When La2Te4O11 (space group C2/c) is calculated with HSE06, the computed least direct gap is 4.87 eV, the computed band gap with spin-orbit coupling is 4.67 eV and the computed least direct gap with spin-orbit coupling is 4.84 eV.

When tetragonal NaYZn2F8 (space group #97) is calculated with HSE06, the computed least direct gap is 7.39 eV and the computed band gap with spin-orbit coupling is 7.11 eV.

When monoclinic Tl2NiTiO6 (space group #12) is calculated with r2SCAN+U, the computed least direct gap is 0.94 eV and the computed band gap with spin-orbit coupling is 0.85 eV.

When α-Dy2S3 is calculated with HSE06 (remark: 4f levels left out), the computed least direct gap is 1.51 eV. Measurements on Dy2S3 (Pnma) find a band gap of 1.77 eV (orthorhombic).